{"compound": "SbBr4", "space_group": "P-43m", "system": "element: Sb", "method": "r2SCAN", "mean screening shift of Sb 3d5/2 [eV]": -0.09}